Simulation summary

A Ga atom (bonded to 5 O; to 4 O without the defect; 3.21 Å from the defect) at an O vacancy holding two H (charge +2; as one H on metal and a hydroxyl; the missing O was bonded to 1 In, 1 Ga and 1 Zn; nearest metals Zn at 1.9 Å, In at 2.1 Å, Ga at 2.7 Å, Zn at 3.4 Å and Zn at 3.4 Å) in InGaZnO4 (amorphous, low density, 5.53 g/cm³) was studied in HSE06 on r²SCAN geometries (remark: such values missed their lab check; a learned potential made the glass), where its ⁷¹Ga quadrupole coupling C_Q (eQV_zz/h) equals 15.4 MHz.